{"compound": "Ag2SiTeS2", "space_group": "Imm2", "method": "r2SCAN+rVV10", "net magnetization [μ_B/atom]": 0.00}
{"compound": "Ca₅Pb₂SbBr₁₆", "space_group": "P1, triclinic", "method": "HSEsol", "remark": "the magnetic order is undecided", "net magnetization [μ_B/atom]": 0.04}
{"compound": "Nb₂Sn", "space_group": "I4/mmm, tetragonal", "method": "r2SCAN meta-GGA", "net magnetization [μ_B/atom]": 0.00}
{"compound": "Pd₅Al₆", "space_group": "P-3m1, trigonal", "method": "r2SCAN meta-GGA", "net magnetization [μ_B/atom]": 0.00}
{"compound": "Sc5SnS4", "space_group": "C2/m", "method": "r2SCAN meta-GGA", "net magnetization [μ_B/atom]": 0.00}
{"compound": "SrAu₂Zn₄", "space_group": "P4₂/mnm, tetragonal", "method": "r2SCAN meta-GGA", "net magnetization [μ_B/atom]": 0.00}
{"compound": "Ag₈Nb(BC₄N₄)₇(CN)₄", "space_group": "R3, rhombohedral", "method": "r2SCAN meta-GGA", "remark": "the magnetic order is undecided", "net magnetization [μ_B/atom]": 0.03}
{"compound": "SnGeTe₃", "space_group": "P-31m, trigonal", "method": "r2SCAN meta-GGA", "net magnetization [μ_B/atom]": 0.00}